Compound; System; Functional; Remark; Ga 2p3/2 binding energy (referenced to the vacuum level of the adsorbate-free surface, calibrated to one measured line) [eV]
a-InGaZnO4 (6.9 OH/nm²); "surface Ga atom (bonded to 3 O, and to N of the adsorbate; 1.0 Å below the adsorbate-free surface's top heavy atom) beside reacted Ta(NMe2)5 (turned into C10H31N5Ta (with H from the slab, on Ga and O)), adsorbate coverage of 0.86 per nm²"; r2SCAN ΔSCF on r2SCAN+rVV10 geometries; "its lab check passed, but had no case like this; one small patch, and a learned potential made the glass; the surface is metastable, as it has a lower form; its calibration, in a metal, may not carry over; other products may be lower"; 1122.04